Calculated properties

Within DFT-HSE06, an Au–Fe defect pair (Au_Si–Fe_i) in Si (elemental silicon) (charge -1, spin 2, about Cs symmetry, nucleus: Si with 4 Si at 2.36 Å, 6.05 Å from the atom with the most spin, mean of 2 alike) (remark: the ground state is unsure; the isotropic part lacks core polarization) is found to have a ²⁹Si HFC Axx (principal value of smallest magnitude) of -4.57 MHz, a ²⁹Si principal hyperfine coupling constant (intermediate in magnitude) of -4.68 MHz and a largest-magnitude principal value of the ²⁹Si hyperfine tensor of -6.42 MHz.
The reaction SiH3(NiPr2) → SiH3* + NiPr2* (dissociative adsorption) on bare wurtzite ZnO(10-10) (1.34 nm² cell) was studied in rev-vdW-DF2//r2SCAN+rVV10 (remark: not checked against measurements), where its binding energy before reaction (negative if bound) equals -0.92 eV.